Computed values

Crystal & Space group & Case & Theory & Remark & Result \\
\hline
diamond (carbon) & - & interstitial chlorine (Cl(i)) & r2SCAN with HSE06 band edges & a lower state may be missing; such peaks were too low in GaN & emission peak energy for radiative hole capture in charge state -1 2.94 eV \\
zinc-blende ZnTe & - & hydrogen dopant on a tellurium site (H(Te)) & r2SCAN+rVV10 with HSE06 band edges & such peaks were too low in GaN; this method missed its lab check on levels & emission peak energy for radiative hole capture in charge state -2 1.40 eV \\
low quartz (silica) & - & phosphorus dopant on a silicon site (P(Si)) & r2SCAN with HSE06 band edges & such peaks were too low in GaN; this method missed its lab check on levels & emission peak energy for radiative hole capture in charge state -1 2.38 eV \\
trigonal lithium niobate & - & interstitial tungsten (W(i)) & r2SCAN with HSE06 band edges & a lower state may be missing; an unsure finite-size correction; the guest may have taken a host atom's site; such peaks were too low in GaN & emission peak energy for radiative hole capture in charge state +5 2.13 eV \\
3C-SiC & F-43m & interstitial N & r2SCAN with HSE06 band edges & a lower state may be missing; such peaks were too low in GaN & emission peak energy for radiative hole capture in charge state 0 0.84 eV \\
HfZrO4 (HZO) & Cmmm, #65 & gallium dopant on a zirconium site (Ga(Zr)) & r2SCAN with HSE06 band edges + a polaron self-interaction correction & such peaks were too low in GaN; this method missed its lab check on levels & luminescence band maximum for radiative capture of an electron by the defect with charge 0 3.22 eV \\
cubic boron arsenide & - & interstitial chromium (Cr(i)) & r2SCAN with HSE06 band edges & a lower state may be missing; such peaks were too low in GaN & luminescence band maximum for radiative capture of an electron by the defect with charge +1 1.09 eV \\
h-boron nitride & - & chlorine dopant on a nitrogen site (Cl(N)) & r2SCAN+rVV10 with HSE06 band edges & a charge may not be stable; such peaks were too low in GaN & luminescence band maximum for radiative capture of an electron by the defect with charge +1 1.80 eV \\
2H-MoSe2 & P63/mmc & Mg on Mo's site & r2SCAN+rVV10 with HSE06 band edges & such peaks were too low in GaN & emission peak energy for radiative hole capture in charge state -2 0.93 eV \\
ordered Ge$_{0.25}$Si$_{0.75}$ & P$\bar{4}$m2, tetragonal & gadolinium dopant on a germanium site, atomically ordered alloy & r2SCAN with HSE06 band edges & such peaks were too low in GaN; this method missed its lab check on levels & luminescence band maximum for radiative capture of an electron by the defect with charge 0 0.54 eV \\
rutile magnesium fluoride & P42/mnm, #136 & lithium dopant on a magnesium site (Li(Mg)) & r2SCAN with HSE06 band edges + a polaron self-interaction correction & such peaks were too low in GaN; this method missed its lab check on levels & luminescence band maximum for radiative capture of an electron by the defect with charge 0 4.49 eV \\
monoclinic hafnium oxide & - & gadolinium dopant on a hafnium site (Gd(Hf)) & r2SCAN with HSE06 band edges + a polaron self-interaction correction & a charge may not be stable; such peaks were too low in GaN; this method missed its lab check on levels & luminescence band maximum for radiative capture of an electron by the defect with charge 0 3.93 eV \\
bixbyite indium oxide & - & interstitial silver (Ag(i)) & r2SCAN with HSE06 band edges & a lower state may be missing; such peaks were too low in GaN & luminescence band maximum for radiative capture of an electron by the defect with charge +2 1.06 eV \\
alpha-Si3N4 & P31c & Na on Si's site, on the 6c site with 4 N neighbours at a mean 1.74 Å & r2SCAN with HSE06 band edges & such peaks were too low in GaN & emission peak energy for radiative hole capture in charge state -2 1.11 eV \\
alpha-alumina & - & manganese dopant on an aluminum site (Mn(Al)) & r2SCAN with HSE06 band edges & such peaks were too low in GaN; this method missed its lab check on levels & emission peak energy for radiative hole capture in charge state -1 2.79 eV \\
ZrSiO4 (zirconium silicate) & I41/amd, #141 & niobium dopant on a silicon site (Nb(Si)) & r2SCAN with HSE06 band edges & such peaks were too low in GaN; this method missed its lab check on levels & emission peak energy for radiative hole capture in charge state 0 3.73 eV \\
Al7N8Sc & Cm, #8 & interstitial chromium (Cr(i)), an ordered alloy & r2SCAN with HSE06 band edges & a lower state may be missing; an unsure finite-size correction; such peaks were too low in GaN & luminescence band maximum for radiative capture of an electron by the defect with charge +3 2.13 eV \\
diamond cubic Si & Fd-3m & I on Si's site & r2SCAN with HSE06 band edges & such peaks were too low in GaN & luminescence band maximum for radiative capture of an electron by the defect with charge +2 0.71 eV \\
wurtzite cadmium sulfide & P63mc, #186 & antimony dopant on a cadmium site (Sb(Cd)) & r2SCAN+rVV10 with HSE06 band edges & such peaks were too low in GaN & luminescence band maximum for radiative capture of an electron by the defect with charge +2 1.44 eV \\
HfSiO4 (hafnium silicate) & I41/amd, #141 & germanium dopant on a hafnium site (Ge(Hf)) & r2SCAN with HSE06 band edges & such peaks were too low in GaN & emission peak energy for radiative hole capture in charge state -2 2.77 eV \\
2H-WSe2 & P63/mmc & Mg on W's site & r2SCAN+rVV10 with HSE06 band edges & such peaks were too low in GaN & emission peak energy for radiative hole capture in charge state -2 1.03 eV \\
wurtzite cadmium selenide & - & interstitial oxygen (O(i)) & r2SCAN+rVV10 with HSE06 band edges & a lower state may be missing; such peaks were too low in GaN & luminescence band maximum for radiative capture of an electron by the defect with charge +1 0.96 eV \\
CuAu-ordered GaAlAs2 & P-4m2 & interstitial Mo, an ordered alloy & r2SCAN with HSE06 band edges & a lower state may be missing; such peaks were too low in GaN & luminescence band maximum for radiative capture of an electron by the defect with charge +1 0.85 eV \\
2H-molybdenum ditelluride & P63/mmc, #194 & interstitial zinc (Zn(i)) & r2SCAN+rVV10 with HSE06 band edges & a lower state may be missing; such peaks were too low in GaN & luminescence band maximum for radiative capture of an electron by the defect with charge +2 0.67 eV \\